{"formula": "Mn2AuC", "sg": "R-3m", "case": "(11-20) surface, 4.3 Å film", "xc": "HSE03", "computed band gap [eV]": 0.00}
{"formula": "tetragonal GeSiO4", "sg": "I-4", "case": "tin replacing germanium (Sn_Ge), 1 of 5 replaced", "xc": "GW (G0W0 from r2SCAN)", "computed widest band gap in the vicinity of the Fermi level [eV]": 7.542, "computed E_LUMO − E_HOMO [eV]": 7.542}
{"formula": "orthorhombic SnTe", "sg": "Pnma", "xc": "hybrid DFT (HSE06)", "computed band gap [eV]": 0.31, "experiment": "SnTe (NaCl type, Fm-3m): band gap 0.3 eV"}
{"formula": "L12 AuCu3", "case": "nickel replacing gold (Ni_Au), 1 of 8 replaced", "xc": "DFT (r2SCAN)", "D(E) averaged from about 0.4 eV below to about 0.4 eV above EF [states/eV per atom]": 0.285}
{"formula": "UCoP2", "sg": "P4/nmm", "case": "(100) surface, 3.7 Å film", "xc": "DFT (PBEsol)", "magnetic moment per atom [Bohr magnetons per atom]": 0.45}
{"formula": "rhombohedral TiNb3C3", "sg": "R3m", "case": "neutral titanium monovacancy (V_Ti), calculated in a cell of 28 atoms", "xc": "DFT (r2SCAN)", "average outward movement of the atoms coordinating the defect site [Å]": 0.034, "greatest distance moved by any host atom [Å]": 0.105}
{"formula": "tetragonal Zr5Al3 (101)", "sg": "I4/mcm", "case": "film 9.6 angstroms in thickness", "xc": "DFT (PBEsol)", "D(E) averaged from about 0.2 eV below to about 0.2 eV above EF [states/eV per atom]": 1.197}
{"formula": "monoclinic TaCl4", "sg": "C2/m", "case": "neutral tantalum self-interstitial (Ta_i), calculated in a cell of 40 atoms", "xc": "rVV10", "total spin moment per cell [μB]": 1, "largest local magnetic moment (spin contribution) [μB]": 0.162}
{"formula": "tetragonal MgZn2O3", "sg": "I4/mmm", "xc": "DFT (r2SCAN)", "a [Å]": 3.007, "lattice parameter c [Å]": 12.73}
{"formula": "monoclinic Y3Au4Ga2 (001)", "sg": "C2/m", "case": "film 7.7 angstroms in thickness", "xc": "HISS+SOC", "work function Φ [eV]": 4.05}
{"formula": "monoclinic ZrICl", "sg": "C2/m", "case": "bromine replacing chlorine (Br_Cl), Br doping level: 12.5%", "xc": "rVV10", "computed widest band gap in the vicinity of the Fermi level [eV]": 0.507, "computed E_LUMO − E_HOMO [eV]": 0.507}
{"formula": "Y3O4Cl", "sg": "Cmcm", "case": "neutral Cl vacancy, 32-atom cell, from the pure elements", "xc": "mBEEF", "remark": "doubtful: it includes the strain energy of another functional's geometry", "formation enthalpy [eV]": 4.66}
{"formula": "monoclinic Mg2Cd2S3Se (010)", "sg": "Cm", "case": "film 6.2 angstroms in thickness", "xc": "PBEsol+D3(BJ)", "remark": "doubtful: it includes the strain energy of another functional's geometry", "E_surf [J m⁻²]": 0.69}
{"formula": "monoclinic Co2AgCu2Al5", "sg": "Cm", "case": "neutral aluminum monovacancy (V_Al) (6-fold site), pure-element reservoirs, 30-atom supercell", "xc": "DFT (r2SCAN)", "formation enthalpy [eV]": 2.56}
{"formula": "In2Ga2PSb3", "sg": "R-3m", "xc": "DFT (PBEsol)", "mean atomic volume [A^3/atom]": 23.5}
{"formula": "rhombohedral PbCdSeTe", "sg": "R3m", "case": "neutral tellurium on the lead site (Te_Pb), calculated in a cell of 28 atoms", "xc": "DFT (r2SCAN)", "computed widest band gap in the vicinity of the Fermi level [eV]": 1.002, "computed E_LUMO − E_HOMO [eV]": 0.000}
{"formula": "beta-ZnP2", "sg": "P2_1/c", "case": "palladium replacing phosphorus (Pd_P) (site 1 of 4), 1 of 32 replaced", "xc": "r2SCAN+rVV10", "total spin moment per cell [μB]": 1, "largest local magnetic moment (spin contribution) [μB]": 0.189}
{"formula": "Ca2Al2O5", "sg": "Ima2", "xc": "DFT (r2SCAN)", "E_form [eV atom⁻¹]": -3.35, "experiment": "Ca2Al2O5 (amorphous): formation enthalpy -695 kcal/mol (298 K, glass)"}
{"formula": "tetragonal Fe2Co5Ni2Si (110)", "sg": "P4/mmm", "case": "film 6.9 angstroms in thickness", "xc": "DFT (PBEsol)", "D(E) averaged from about 0.2 eV below to about 0.2 eV above EF [states/eV per atom]": 1.099, "spin polarization near the Fermi level [%]": -62.74, "largest local magnetic moment (spin contribution) [μB]": 2.854}
{"formula": "tetragonal Ta4Rh5In (110)", "sg": "P4/mmm", "case": "film 6.1 angstroms in thickness", "xc": "r2SCAN+rVV10+SOC", "D(E) averaged from about 0.2 eV below to about 0.2 eV above EF [states/eV per atom]": 0.752}
{"formula": "tetragonal MgBeSn2P4", "sg": "I-4", "case": "zinc replacing magnesium (Zn_Mg), 1 of 4 replaced", "xc": "hybrid DFT (HSE06)", "remark": "doubtful: it includes the strain energy of another functional's geometry", "energy of substitution [eV]": 0.39}
{"formula": "trigonal Ga6As5Sb", "sg": "P3m1", "case": "neutral oxygen interstitial (O_i), calculated in a cell of 36 atoms", "xc": "HISS", "computed widest band gap in the vicinity of the Fermi level [eV]": 0.822, "computed E_LUMO − E_HOMO [eV]": 0.822}
{"formula": "trigonal Ti6Al2N", "sg": "P-3m1", "case": "neutral aluminum on the titanium site (Al_Ti), calculated in a cell of 27 atoms", "xc": "hybrid DFT (HSE06)", "D(E) averaged from about 0.4 eV below to about 0.4 eV above EF [states/eV per atom]": 0.579}
{"formula": "trigonal BaMgBiH", "sg": "P3m1", "case": "neutral bismuth self-interstitial (Bi_i), calculated in a cell of 32 atoms", "xc": "DFT (PBEsol)", "computed widest band gap in the vicinity of the Fermi level [eV]": 0.531, "computed E_LUMO − E_HOMO [eV]": 0.000}
{"formula": "orthorhombic CsBr3 (010)", "sg": "Pnma", "case": "film 16.4 angstroms in thickness", "xc": "PBEsol+D3", "remark": "doubtful: it includes the strain energy of another functional's geometry", "E_surf [J m⁻²]": 0.16}
{"formula": "hexagonal PdPtSn", "sg": "P-62m", "case": "zinc replacing tin (Zn_Sn) (next to 6 Pd and 3 Pt), 1 of 9 replaced", "xc": "hybrid DFT (HSE06)", "remark": "doubtful: it includes the strain energy of another functional's geometry", "energy of substitution [eV]": 0.68}
{"formula": "orthorhombic RbCuMnTe2", "sg": "F222", "xc": "DFT (r2SCAN)", "mean atomic volume [A^3/atom]": 29.3}
{"formula": "tetragonal VIr", "case": "cobalt replacing iridium (Co_Ir), 1 of 16 replaced", "xc": "hybrid DFT (HSE06)", "remark": "doubtful: the cells may differ in a second way, such as a distortion that only some of them made, so their differences needn't come from the stated change", "D(E) averaged from about 0.4 eV below to about 0.4 eV above EF [states/eV per atom]": 0.568}
{"formula": "ZnInGaSe3Te", "sg": "P1", "case": "neutral Ga-on-Te antisite, 35-atom cell, from the pure elements", "xc": "DFT (PBEsol)", "formation enthalpy [eV]": 2.12}
{"formula": "trigonal Rh2Pd7", "sg": "P-31m", "xc": "PET-MAD-S 1.6 (machine-learned potential)", "E_form [eV atom⁻¹]": 0.03}
{"formula": "orthorhombic CoPtNi2SiGe", "sg": "Imm2", "xc": "DFT (PBEsol)", "mean atomic volume [A^3/atom]": 12.2}
{"formula": "tetragonal TiNbRu2", "sg": "P4/mmm", "xc": "GAM", "D(E) averaged from about 0.2 eV below to about 0.2 eV above EF [states/eV per atom]": 0.834}